Relaxed structures from a DFT study of MoSi2 (P6222); C40 structure, in tension along [2-1-10]

They can include metastable forms, forms that only their symmetry keeps from distorting, and reference structures, such as a clean host or a free molecule. Many lattices were held, and may come from another functional.

The crystal (MoSi2), relaxed in r2SCAN with its tensile strain held at 1% and its other strains free:
{"group": "C222", "cell": {"a": 4.63, "b": 7.933, "c": 6.559}, "sites": [["Mo", "2b", 0, 0.5, 0], ["Mo", "4k", 0.25, 0.25, 0.3334], ["Si", "4g", 0, 0.164, 0], ["Si", "8l", 0.2456, 0.0818, 0.6667]]}

The crystal (MoSi2), relaxed in r2SCAN with its tensile strain held at 2.5% and its other strains free:
{"group": "C222", "cell": {"a": 4.699, "b": 7.925, "c": 6.534}, "sites": [["Mo", "2b", 0, 0.5, 0], ["Mo", "4k", 0.25, 0.25, 0.3335], ["Si", "4g", 0, 0.1642, 0], ["Si", "8l", 0.2451, 0.0817, 0.6668]]}

The crystal (MoSi2), relaxed in r2SCAN with its tensile strain held at 5% and its other strains free:
{"group": "C222", "cell": {"a": 4.813, "b": 7.915, "c": 6.491}, "sites": [["Mo", "2b", 0, 0.5, 0], ["Mo", "4k", 0.25, 0.25, 0.3337], ["Si", "4g", 0, 0.165, 0], ["Si", "8l", 0.2441, 0.0813, 0.667]]}

The crystal (MoSi2), relaxed in r2SCAN with its tensile strain held at 7.5% and its other strains free:
{"group": "C222", "cell": {"a": 4.928, "b": 7.911, "c": 6.45}, "sites": [["Mo", "2d", 0, 0, 0.5], ["Mo", "4k", 0.25, 0.25, 0.1662], ["Si", "4h", 0, 0.3343, 0.5], ["Si", "8l", 0.2431, 0.4193, 0.8328]]}

The crystal (MoSi2), relaxed in r2SCAN with its tensile strain held at 10% and its other strains free:
{"group": "C222", "cell": {"a": 5.043, "b": 7.912, "c": 6.41}, "sites": [["Mo", "2d", 0, 0, 0.5], ["Mo", "4k", 0.25, 0.25, 0.1661], ["Si", "4h", 0, 0.3333, 0.5], ["Si", "8l", 0.2419, 0.4199, 0.8325]]}

The crystal (MoSi2), relaxed in r2SCAN with its tensile strain held at 12.5% and its other strains free:
{"group": "C222", "cell": {"a": 5.157, "b": 7.911, "c": 6.373}, "sites": [["Mo", "2a", 0, 0, 0], ["Mo", "4k", 0.25, 0.25, 0.6654], ["Si", "4g", 0, 0.332, 0], ["Si", "8l", 0.2405, 0.4205, 0.332]]}

The crystal (MoSi2), relaxed in r2SCAN with its tensile strain held at 15% and its other strains free:
{"group": "C222", "cell": {"a": 5.272, "b": 7.913, "c": 6.328}, "sites": [["Mo", "2b", 0, 0.5, 0], ["Mo", "4k", 0.25, 0.25, 0.3349], ["Si", "4g", 0, 0.1695, 0], ["Si", "8l", 0.2391, 0.0789, 0.6688]]}

The crystal (MoSi2), relaxed in r2SCAN with its tensile strain held at 20% and its other strains free:
{"group": "C222", "cell": {"a": 5.501, "b": 7.926, "c": 6.226}, "sites": [["Mo", "2d", 0, 0, 0.5], ["Mo", "4k", 0.25, 0.25, 0.1654], ["Si", "4h", 0, 0.3262, 0.5], ["Si", "8l", 0.237, 0.4224, 0.8289]]}

The crystal (MoSi2), relaxed in r2SCAN with its tensile strain held at 22.5% and its other strains free:
{"group": "C222", "cell": {"a": 5.616, "b": 7.938, "c": 6.17}, "sites": [["Mo", "2d", 0, 0, 0.5], ["Mo", "4k", 0.25, 0.25, 0.1655], ["Si", "4h", 0, 0.3233, 0.5], ["Si", "8l", 0.2368, 0.4232, 0.8273]]}

The crystal (MoSi2), relaxed in r2SCAN with its tensile strain held at 17.5% and its other strains free:
{"group": "C222", "cell": {"a": 5.386, "b": 7.918, "c": 6.278}, "sites": [["Mo", "2c", 0, 0.5, 0.5], ["Mo", "4k", 0.25, 0.25, 0.8347], ["Si", "4h", 0, 0.1717, 0.5], ["Si", "8l", 0.2384, 0.0782, 0.1698]]}

The crystal (MoSi2), relaxed in PBEsol with its tensile strain held at 1% and its other strains free:
{"group": "C222", "cell": {"a": 4.622, "b": 7.917, "c": 6.553}, "sites": [["Mo", "2d", 0, 0, 0.5], ["Mo", "4k", 0.25, 0.25, 0.1666], ["Si", "4h", 0, 0.3357, 0.5], ["Si", "8l", 0.2462, 0.418, 0.8333]]}

The crystal (MoSi2), relaxed in PBEsol with its tensile strain held at 2.5% and its other strains free:
{"group": "C222", "cell": {"a": 4.69, "b": 7.908, "c": 6.527}, "sites": [["Mo", "2d", 0, 0, 0.5], ["Mo", "4k", 0.25, 0.25, 0.1665], ["Si", "4h", 0, 0.3354, 0.5], ["Si", "8l", 0.2458, 0.4182, 0.8332]]}

The crystal (MoSi2), relaxed in PBEsol with its tensile strain held at 5% and its other strains free:
{"group": "C222", "cell": {"a": 4.805, "b": 7.899, "c": 6.483}, "sites": [["Mo", "2c", 0, 0.5, 0.5], ["Mo", "4k", 0.25, 0.25, 0.8336], ["Si", "4h", 0, 0.1652, 0.5], ["Si", "8l", 0.2449, 0.0814, 0.167]]}

The crystal (MoSi2), relaxed in PBEsol with its tensile strain held at 7.5% and its other strains free:
{"group": "C222", "cell": {"a": 4.919, "b": 7.891, "c": 6.443}, "sites": [["Mo", "2c", 0, 0.5, 0.5], ["Mo", "4k", 0.25, 0.25, 0.8338], ["Si", "4h", 0, 0.1659, 0.5], ["Si", "8l", 0.2442, 0.0809, 0.1672]]}

The crystal (MoSi2), relaxed in PBEsol with its tensile strain held at 10% and its other strains free:
{"group": "C222", "cell": {"a": 5.033, "b": 7.888, "c": 6.403}, "sites": [["Mo", "2d", 0, 0, 0.5], ["Mo", "4k", 0.25, 0.25, 0.1662], ["Si", "4h", 0, 0.333, 0.5], ["Si", "8l", 0.2434, 0.4196, 0.8325]]}

The crystal (MoSi2), relaxed in PBEsol with its tensile strain held at 12.5% and its other strains free:
{"group": "C222", "cell": {"a": 5.148, "b": 7.883, "c": 6.363}, "sites": [["Mo", "2c", 0, 0.5, 0.5], ["Mo", "4k", 0.25, 0.25, 0.8342], ["Si", "4h", 0, 0.1681, 0.5], ["Si", "8l", 0.2427, 0.0799, 0.1681]]}

The crystal (MoSi2), relaxed in PBEsol with its tensile strain held at 15% and its other strains free:
{"group": "C222", "cell": {"a": 5.262, "b": 7.881, "c": 6.316}, "sites": [["Mo", "2d", 0, 0, 0.5], ["Mo", "4k", 0.25, 0.25, 0.166], ["Si", "4h", 0, 0.3306, 0.5], ["Si", "8l", 0.2422, 0.4207, 0.8312]]}

The crystal (MoSi2), relaxed in PBEsol with its tensile strain held at 20% and its other strains free:
{"group": "C222", "cell": {"a": 5.491, "b": 7.886, "c": 6.217}, "sites": [["Mo", "2a", 0, 0, 0], ["Mo", "4k", 0.25, 0.25, 0.6667], ["Si", "4g", 0, 0.3277, 0], ["Si", "8l", 0.2423, 0.4217, 0.3293]]}

The crystal (MoSi2), relaxed in PBEsol with its tensile strain held at 22.5% and its other strains free:
{"group": "C222", "cell": {"a": 5.605, "b": 7.887, "c": 6.165}, "sites": [["Mo", "2b", 0, 0.5, 0], ["Mo", "4k", 0.25, 0.25, 0.3328], ["Si", "4g", 0, 0.1741, 0], ["Si", "8l", 0.2437, 0.0779, 0.6721]]}

The crystal (MoSi2), relaxed in PBEsol with its tensile strain held at 17.5% and its other strains free:
{"group": "C222", "cell": {"a": 5.377, "b": 7.884, "c": 6.268}, "sites": [["Mo", "2c", 0, 0.5, 0.5], ["Mo", "4k", 0.25, 0.25, 0.8336], ["Si", "4h", 0, 0.1709, 0.5], ["Si", "8l", 0.2424, 0.0788, 0.1696]]}

The crystal (MoSi2), relaxed in RPBE with its tensile strain held at 1% and its other strains free:
{"group": "C222", "cell": {"a": 4.676, "b": 8.012, "c": 6.616}, "sites": [["Mo", "2c", 0, 0.5, 0.5], ["Mo", "4k", 0.25, 0.25, 0.8334], ["Si", "4h", 0, 0.1641, 0.5], ["Si", "8l", 0.2457, 0.0819, 0.1667]]}

The crystal (MoSi2), relaxed in RPBE with its tensile strain held at 2.5% and its other strains free:
{"group": "C222", "cell": {"a": 4.746, "b": 8.003, "c": 6.59}, "sites": [["Mo", "2c", 0, 0.5, 0.5], ["Mo", "4k", 0.25, 0.25, 0.8335], ["Si", "4h", 0, 0.1643, 0.5], ["Si", "8l", 0.2453, 0.0817, 0.1668]]}

The crystal (MoSi2), relaxed in RPBE with its tensile strain held at 5% and its other strains free:
{"group": "C222", "cell": {"a": 4.861, "b": 7.995, "c": 6.547}, "sites": [["Mo", "2d", 0, 0, 0.5], ["Mo", "4k", 0.25, 0.25, 0.1663], ["Si", "4h", 0, 0.3351, 0.5], ["Si", "8l", 0.2445, 0.4188, 0.8331]]}

The crystal (MoSi2), relaxed in RPBE with its tensile strain held at 7.5% and its other strains free:
{"group": "C222", "cell": {"a": 4.977, "b": 7.991, "c": 6.505}, "sites": [["Mo", "2a", 0, 0, 0], ["Mo", "4k", 0.25, 0.25, 0.666], ["Si", "4g", 0, 0.3342, 0], ["Si", "8l", 0.2436, 0.4193, 0.3329]]}

The crystal (MoSi2), relaxed in RPBE with its tensile strain held at 10% and its other strains free:
{"group": "C222", "cell": {"a": 5.093, "b": 7.987, "c": 6.466}, "sites": [["Mo", "2d", 0, 0, 0.5], ["Mo", "4k", 0.25, 0.25, 0.1659], ["Si", "4h", 0, 0.3331, 0.5], ["Si", "8l", 0.2427, 0.4199, 0.8326]]}

The crystal (MoSi2), relaxed in RPBE with its tensile strain held at 12.5% and its other strains free:
{"group": "C222", "cell": {"a": 5.208, "b": 7.984, "c": 6.424}, "sites": [["Mo", "2c", 0, 0.5, 0.5], ["Mo", "4k", 0.25, 0.25, 0.8346], ["Si", "4h", 0, 0.1682, 0.5], ["Si", "8l", 0.2417, 0.0796, 0.168]]}

The crystal (MoSi2), relaxed in RPBE with its tensile strain held at 15% and its other strains free:
{"group": "C222", "cell": {"a": 5.324, "b": 7.985, "c": 6.379}, "sites": [["Mo", "2c", 0, 0.5, 0.5], ["Mo", "4k", 0.25, 0.25, 0.8341], ["Si", "4h", 0, 0.1695, 0.5], ["Si", "8l", 0.2409, 0.079, 0.1686]]}

The crystal (MoSi2), relaxed in RPBE with its tensile strain held at 20% and its other strains free:
{"group": "C222", "cell": {"a": 5.556, "b": 7.992, "c": 6.28}, "sites": [["Mo", "2b", 0, 0.5, 0], ["Mo", "4k", 0.25, 0.25, 0.3338], ["Si", "4g", 0, 0.1728, 0], ["Si", "8l", 0.2409, 0.0779, 0.6708]]}

The crystal (MoSi2), relaxed in RPBE with its tensile strain held at 22.5% and its other strains free:
{"group": "C222", "cell": {"a": 5.671, "b": 7.997, "c": 6.223}, "sites": [["Mo", "2c", 0, 0.5, 0.5], ["Mo", "4k", 0.25, 0.25, 0.8335], ["Si", "4h", 0, 0.1749, 0.5], ["Si", "8l", 0.2422, 0.0774, 0.1722]]}

The crystal (MoSi2), relaxed in RPBE with its tensile strain held at 17.5% and its other strains free:
{"group": "C222", "cell": {"a": 5.44, "b": 7.989, "c": 6.33}, "sites": [["Mo", "2b", 0, 0.5, 0], ["Mo", "4k", 0.25, 0.25, 0.3342], ["Si", "4g", 0, 0.1712, 0], ["Si", "8l", 0.2411, 0.0784, 0.6697]]}
